Simulation summary

cubic scandium oxide (space group Ia$\bar{3}$, No. 206), Si$_{\mathrm{O}}$; DD-RSH-CAM; d$_{NN}$(Si–O) at q = 0: 1.76 Å; Δr(Si) from the lattice site, q = 0: 1.19 Å; d$_{NN}$(Si–O) at q = -1: 1.90 Å; Δr(Si) from the lattice site, q = -1: 1.08 Å; d$_{NN}$(Si–Sc) at q = -2: 2.38 Å; Δr(Si) from the lattice site, q = -2: 0.75 Å